First-principles data

| formula | space group | system | functional | remark | result |
|---|---|---|---|---|---|
| SnWSSe3 | Pm | - | hybrid DFT (HSE06) | - | density of states within about 0.2 eV of the Fermi level 0.195 states/eV per atom |
| Pt7Ge3Si | No. 187 | - | GAM | - | density of states within about 0.4 eV of the Fermi level 0.399 states/eV per atom |
| Tl2NiNaF6 | No. 139 | - | SOGGA | - | computed band gap 0.15 eV |
| TiRuBi2O6 | No. 166 | at 3 GPa | DFT (r2SCAN) | doubtful: the gap is so narrow that the bands may be crossed or inverted | computed band gap 0.04 eV |
| PdO2F | No. 20 | +3% biaxial strain in the (010) plane | r²SCAN+SOC | - | density of states within about 0.2 eV of the Fermi level 0.494 states/eV per atom; energy relative to the unstrained cell 9.083 meV/atom; mean in-plane stress, positive in tension 3.833 GPa |
| PbIn2Cl2Br2 | No. 12 | - | r²SCAN+rVV10 | - | lattice constant a 15.28 Å; lattice constant b 4.269 Å; lattice constant c 7.681 Å; density 4.828 g/cm³; mean distance to the nearest neighbour 2.979 Å; β of the conventional cell 113.6 ° |
| CB4Cl6O | R3m | at 0.5 GPa | GLLB-SC | - | computed band gap 6.60 eV |
| TlSeS | P21/c | - | rev-vdW-DF2 | doubtful: the cell's symmetry or starting geometry may have kept it from a lower structure | hole mass (harmonic mean over directions) 0.394 m_e |
| Cu3Ru2Mo3 | No. 155 | - | vdW-DF-cx | doubtful: it includes the strain energy of another functional's geometry | formation energy 0.26 eV/atom |
| MgUBa2S6 | No. 225 | - | hybrid DFT (HSE06) | - | computed band gap 1.69 eV |
| SnGeSi4C4 | No. 8 | -2.4% biaxial strain in the (010) plane | DFT (PBEsol) | - | density of states within about 0.2 eV of the Fermi level 0.078 states/eV per atom; energy relative to the unstrained cell 19.29 meV/atom; mean in-plane stress, positive in tension -9.812 GPa |
| TiLa3O4Cl5 | No. 62 | -1% biaxial strain in the (100) plane | hybrid DFT (HSE06) | - | electron effective mass 2.02 m_e |
| Al3B3N5Sb | No. 8 | - | r²SCAN+D3(BJ) | - | mean distance from the Sb site to its 3 nearest neighbours 2.291 Å |
| Pd2ZrMg | No. 194 | - | DFT (r2SCAN) | - | elastic constant C33 207.2 GPa; elastic constant C44 31.09 GPa; Poisson's ratio (Hill average) 0.364; longitudinal speed of sound in a polycrystal 4.853 km/s; transverse speed of sound in a polycrystal 2.243 km/s; elastic Debye temperature 287.7 K |
| Be2Cd3S3Te2 | No. 119 | - | PET-OMAD-S (machine-learned potential) | - | lowest optical phonon at the zone centre (negative if imaginary) 39.73 cm⁻¹ |
| Y2Zr2Rh3 | R-3m | - | PET-OMat-S (machine-learned potential) | - | volume 21.4 Å³/atom |